First-principles data

trigonal BaMg₂P₂ (0001) deposited on cubic GaP (111)B, fit 2 by r2SCAN+rVV10 => W_sep 1.37 J/m2, shortest distance across the interface 2.50 angstrom, potential step due to the interface dipole -1.76 eV
tetragonal InBi (001) deposited on cubic YN (100) by r2SCAN+rVV10 (remark: this method failed a lab check: work of separation) => W_sep 0.514 J/m2
C15 PrMg₂ (111) deposited on hexagonal Mg (0001) by r2SCAN+rVV10 => W_sep 1.56 J/m2, shortest distance across the interface 3.05 angstrom, contact potential difference V_CPD -0.613 eV
Pnma SrNbO3(100) on P6/mmm ZrB2(10-11) by r2SCAN+rVV10 => W_sep 2.94 J/m2, shortest distance across the interface 2.06 angstrom, contact potential difference V_CPD -0.167 eV
P4/mmm MnAl(101) on Fm-3m Au(100) by r2SCAN+rVV10 => W_sep 3.15 J/m2, shortest distance across the interface 2.57 angstrom, contact potential difference V_CPD -0.333 eV
C2/m SrBi2O4(100) on F-43m AlSb(110) by r2SCAN+rVV10 => W_sep 0.807 J/m2, shortest distance across the interface 1.79 angstrom, potential step due to the interface dipole -3.00 eV
Pbam Ru5Si3(100) on Fm-3m Cu(110), fit 3 by r2SCAN+rVV10 => W_sep 3.69 J/m2, shortest distance across the interface 2.20 angstrom, contact potential difference V_CPD 0.0824 eV
I4/mmm In(101) on P4/mmm TiAl(101), fit 2 by r2SCAN+rVV10 => W_sep 2.10 J/m2, shortest distance across the interface 2.72 angstrom, contact potential difference V_CPD -0.421 eV
monoclinic Y₂SiO₅ (101̄) deposited on trigonal ThCu₂P₂ (0001) by r2SCAN+rVV10 => W_sep 0.672 J/m2, shortest distance across the interface 2.04 angstrom, potential step due to the interface dipole -0.0190 eV
rock-salt TbN (100) deposited on orthorhombic GeS (100), fit 2 by r2SCAN+rVV10 => W_sep 0.915 J/m2, shortest distance across the interface 2.05 angstrom, potential step due to the interface dipole -1.72 eV
Tl (0001) in contact with ZrO₂ (101) (tetragonal zirconia structure) by r2SCAN+rVV10 (remark: this method failed a lab check: a work of adhesion's change between two substrates) => W_sep 0.470 J/m2, min(W_sep, 2γ_metal) 0.473 J/m2, contact angle θ 89.5 deg
cubic LiZn (110) deposited on TiO₂ (101) [I4₁/amd] by r2SCAN+rVV10 (remark: this method failed a lab check: work of separation) => W_sep 1.41 J/m2
tetragonal Nb₃Si₂ (100) deposited on fcc Cu (111), fit 4 by r2SCAN+rVV10 => W_sep 3.21 J/m2, shortest distance across the interface 2.33 angstrom, contact potential difference V_CPD -1.47 eV
trigonal SrZn₂P₂ (0001) deposited on paraelectric BaAl₂O₄ (0001) by r2SCAN+rVV10 => W_sep 1.00 J/m2, shortest distance across the interface 2.05 angstrom, potential step due to the interface dipole 0.807 eV
body-centered tetragonal In (101) deposited on cubic TaIr₃ (100), fit 3 by r2SCAN+rVV10 => W_sep 3.83 J/m2, shortest distance across the interface 2.71 angstrom, contact potential difference V_CPD -0.971 eV
cubic CdTe (110) deposited on cubic GaAs (110) by r2SCAN+rVV10 => W_sep 0.400 J/m2, shortest distance across the interface 2.54 angstrom, potential step due to the interface dipole -0.179 eV